First-principles data

formula; symmetry; system; theory; result; measured
ScNiAs; R3m; no spin; r2SCAN; computed E_gap 0.0 eV; -
KTiF5; I2_12_12_1; -; PBEsol; net spin moment 0.0 μ_B/atom; -
yttrium oxide sulfide; Amm2; -; r2SCAN; net spin moment 0.0 μ_B/atom; -
BiInS3; Pnma; -; rev-vdW-DF2; heat of formation -0.5 eV atom⁻¹; -
CdCr2O5; P-1; -; PBE; "mass per unit volume 5.16 g/cm3; formation energy with respect to competing phases 64 meV atom⁻¹; crystal binding energy relative to isolated atoms 4.73 eV atom⁻¹; DOS(E_F) 0.30 per eV per atom"; -
KAuTe; Pmc21; -; PBE; net spin moment 0.0 μ_B/atom; -
Eu3PI3; Cc; -; r2SCAN+rVV10; heat of formation -1.6 eV atom⁻¹; -
Ta3CAs; Cmcm; -; r2SCAN; volume per atom 15 A^3/atom; -
HgSi2O5; C2; -; r2SCANh; computed E_gap 4.8 eV; -
Ba2InBSe5; Pmc2_1; -; PBE; heat of formation -1.1 eV atom⁻¹; -
cobalt monoxide; P4_2/mnm; -; r2SCAN+U+rVV10; "mass per unit volume 5.02 g/cm3; formation energy with respect to competing phases 70 meV atom⁻¹"; CoO (Fm-3m): density = 6.5 g/cm³ (298 K)
Cu4TiTe4; P-43m; -; r2SCAN; net spin moment 0.0 μ_B/atom; -
Rb2PtAs2; Cmcm; -; r2SCAN+rVV10; incompressibility 24 GPa; -
potassium bromate; R3m; -; r2SCAN+rVV10; "mass per unit volume 3.42 g/cm3; formation energy with respect to competing phases 115 meV atom⁻¹; crystal binding energy relative to isolated atoms 2.91 eV atom⁻¹"; density = 3.27 g/cm³
Li4Mn3CrO8; R-3m; -; r2SCAN+rVV10; net spin moment 0.6 μ_B/atom; -
LiMgGaH6; P1; -; PBEsol; mass per unit volume 1.92 g/cm3; -